First-principles data

We ran PET-OMat-S (machine-learned potential) on a (10-10)-oriented 2H-LiNbS2 surface (5.8 Å thick layer) and found that its surface energy σ is 1.2 J m-2.

We ran BLYP+D3 on a (010)-oriented InGaAlP3 surface in #44 (5.9 Å thick layer) (remark: doubtful: it includes the strain energy of another functional's geometry) and found that its surface energy σ is 1.0 J m-2.

When a (010)-oriented PtPdSi2 surface in #31 (11.1 Å thick layer) is calculated with GGA-PBE, the surface energy σ is 1.6 J m-2.

We ran r2SCAN+SOC on a (11-20)-oriented YAl2Si2 surface in #164 (8.4 Å thick layer) (remark: doubtful: it includes the strain energy of another functional's geometry) and found that its surface energy σ is 1.2 J m-2.